crystal & symmetry & case & theory & remark & energy of substitution [eV] \\
\hline
SnTe3 & P4/mmm & Bi substituting for Sn, 1 in 8 & PET-OMat-S (machine-learned potential) & - & 0.35 \\
KNa2CrO4 & I-42m, tetragonal & substitutional Ba impurity at the K site (Ba_K), 1 out of 4 & MS1 & doubtful: it includes the strain energy of another functional's geometry & -2.31 \\
MoPd9Ag2 & P4/mmm, tetragonal & substitutional In impurity at the Ag site (In_Ag), 1 out of 4 & r2SCAN & - & -1.84 \\
monoclinic Pt3Si & - & substitutional Bi impurity at the Si site (Bi_Si), 1 out of 8 & r2SCAN+rVV10 & - & 3.13 \\
Ge7S2Se4Te & R3m, rhombohedral & substitutional Sb impurity at the Te site (Sb_Te), 1 out of 4 & r2SCAN+SOC & doubtful: it includes the strain energy of another functional's geometry & 0.55 \\
HfSn2S2Se4 & P3m1, trigonal & substitutional P impurity at the S site (P_S) (next to 3 Hf), 1 out of 8 & PET-OMat-S+D3(BJ) (machine-learned potential) & - & 2.44 \\
NaBe4As3 & P4/mmm & Hg substituting for Na, 1 in 8 & r2SCAN & - & 2.16 \\
AuCu2Zn & Pmmm, orthorhombic & substitutional Co impurity at the Cu site (Co_Cu), 1 out of 16 & r2SCAN & - & 0.50 \\